Calculated properties

wolfram (W) in Im-3m, No. 229, bound vacancy–phosphorus pair, equilibrated vacancies, P_PH3 = P_H2 = 1 bar, provided no compound phase forms / r²SCAN+rVV10 on rescaled r²SCAN geometries (remark: not checked against measurements) / log10 of the equilibrium concentration of dissolved P in atoms per host atom at 100 °C: -14.0 / log10 of the equilibrium concentration of dissolved P in atoms per host atom at 400 °C: -7.0 / log10 of the equilibrium concentration of dissolved P in atoms per host atom at 800 °C: -3.6